{"formula": "BaMgPdAu", "sg": "R3m", "xc": "r2SCAN", "hyperbolic window width [eV]": 0.00, "⟨ε2^inter⟩ (800–2500 nm)": 32}
{"formula": "SrPt2In5", "sg": "Immm", "xc": "r2SCAN", "hyperbolic window width [eV]": 0.00, "⟨ε2^inter⟩ (800–2500 nm)": 35}
{"formula": "La3Ni2IrZn3", "sg": "P-62m", "xc": "r2SCAN", "hyperbolic window width [eV]": 0.00, "⟨ε2^inter⟩ (800–2500 nm)": 46}
{"formula": "SrRh2Si", "sg": "Pmmn", "xc": "r2SCAN", "hyperbolic window width [eV]": 0.00, "⟨ε2^inter⟩ (800–2500 nm)": 28}